| compound | symmetry | theory | remark | formation energy [eV atom⁻¹] | measured |
|---|---|---|---|---|---|
| chalcopyrite ZnGeP2 | I-42d | LAK | doubtful: it includes the strain energy of another functional's geometry | -0.32 | formation enthalpy -96.7 kJ/mol |